Computed values

formula, system, method, remark, result
dissociation of adsorbed CHCC to adsorbed CHC and C on the Si termination of PtSi(011) (cell with b < a < c), -, RPBE//rev-vdW-DF2, not checked against measurements, "energy change of the surface reaction, each species adsorbed on its own 1.28 eV"
the reaction Ir(CH2CHCH2)* + O* → Ir(CH2CHCH)* + OH* on Ir(211), -, optB88-vdW//rev-vdW-DF2, this method puts whole depositions too far uphill, "energy change of the surface reaction, each species adsorbed on its own 0.00 eV"
step in which adsorbed CHCHCCHO and adsorbed O react to give adsorbed CHCHCCO and adsorbed OH on Ru(101̄5), -, rev-vdW-DF2, not checked against measurements, "energy change of the surface reaction, each species adsorbed on its own 0.30 eV"
the reaction acac* → CH3C(O)CHC(CH2)O* + H* on Rh(211), acac: acetylacetonate, r²SCAN+rVV10//rev-vdW-DF2, not checked against measurements; the slab's lower magnetic state isn't used, "energy change of the surface reaction, each species adsorbed on its own -0.31 eV"
the reaction Ti(N(CH3)2)2(Cp)* → Ti(N(CH3)2)(Cp)* + N(CH3)2* on Si-terminated TiSi(210) (axes b < c < a), -, RPBE//rev-vdW-DF2, this method puts whole depositions too far uphill, "energy change of the surface reaction, each species adsorbed on its own -0.37 eV"
Si(111) with every top Si atom bearing a single H, "etch step (*Si)3SiH + H(g) → (*Si)2SiH2 + *Si• (H• breaking the Si-Si back bond), 1.15 nm² cell", HSE06-D3(BJ)//r²SCAN+rVV10, not checked against measurements, reaction energy ΔE_r from the isolated reactants to the product -0.75 eV
step in which adsorbed CH₃N(C)CH₂CH(CH₃)O and adsorbed O react to give adsorbed CH₃N(C)CH₂CH(CH₂)O and adsorbed OH on Ni(111), -, r²SCAN+rVV10//rev-vdW-DF2, not checked against measurements, "energy change of the surface reaction, each species adsorbed on its own 0.66 eV"
H loss from CH₃OH* to give CH₂OH* and H* on the N-terminated (101̄1) facet of epsilon-TaN, -, optB88-vdW//rev-vdW-DF2, not checked against measurements, "energy change of the surface reaction, each species adsorbed on its own -0.61 eV"
reaction star-C4* → CCC* + C* on Al-terminated θ-CuAl2(001), star-C4: three bare carbon atoms around a fourth, RPBE//rev-vdW-DF2, not checked against measurements; the surface itself rearranges, "energy change of the surface reaction, each species adsorbed on its own -1.34 eV"
the reaction Mo(NH3)(CO)5* → Mo(NH3)(CO)4* + CO* on Mo/N-terminated β-Mo2N(001), -, RPBE//rev-vdW-DF2, this method puts whole depositions too far uphill, "energy change of the surface reaction, each species adsorbed on its own -0.92 eV"
the reaction HF* → F* + H* on W(110), -, RPBE//rev-vdW-DF2, not checked against measurements, "energy change of the surface reaction, each species adsorbed on its own -1.44 eV"
"a-SiOC (9 at.% C, H-free, Si₄₂C₁₀O₆₄ supercell)", "reaction Si-O + H2O → Si-OH + H-O of one molecule with one Si-O bond, at one 1.63 Å bond picked as typical, with the attacked Si bonded to 4 O, and the leaving O to 2 Si at an angle of 134° to the bond", r²SCAN+rVV10, this method missed its lab check on reaction energies; the glass is a bond-switching model; the attacked bond doesn't fully break, "reaction energy ΔE referenced to the isolated molecule and the bare glass, negative if favorable 0.55 eV"
reaction Mo(CH2CHCH2)Cp(CO)* → Mo(CH2CHCH2)(CO)* + (Cp)* on Mo(110), -, rev-vdW-DF2, this method puts whole depositions too far uphill, "energy change of the surface reaction, each species adsorbed on its own -0.46 eV"
dissociation of SiI₃N(C(CH₃)(NCH₃))(CH₃)* into SiI₂N(C(CH₃)(NCH₃))(CH₃)* and I* on Si-terminated CoSi₂(111), -, RPBE//rev-vdW-DF2, "not checked against measurements; a lower, chelated state may have been missed", "energy change of the surface reaction, each species adsorbed on its own -1.42 eV"
methyl-functionalized amorphous SiO₂ (model of SiOCH) with 2.8 Si-CH₃/nm² and 1.4 OH/nm², "reaction [C8H17O3P]H* + Ru(EtCp)2 → [C8H17O3P]Ru(EtCp)* + EtCpH (Ru(EtCp)2 = bis(ethylcyclopentadienyl)ruthenium) at a full inhibitor layer of octylphosphonic acid (bound by OctPO3H2 + OH* → PC8H18O3* + H2O; 0.7 per nm²), 1.45 nm² cell", HSE06-D3(BJ)//r²SCAN+rVV10, not checked against measurements; one patch of a glass that a learned potential made; the separated products may be too high; the slab may have a lower form, net reaction energy with reactants and products at infinite separation 1.95 eV
non-crystalline Ta₂O₅ with 4.7 surface OH groups per square nanometer, "reaction SiMe3(NMe2) → SiC5H15N(H)* (in which the surface's O-H bond parts, with what it took from the surface in brackets; SiMe3(NMe2) = (dimethylamino)trimethylsilane), 1.27 nm² cell", r²SCAN+rVV10, not checked against measurements; one patch of a glass that a learned potential made; the slab has a lower form, ΔE_r for forming the adsorbed products from the non-interacting reactants -1.40 eV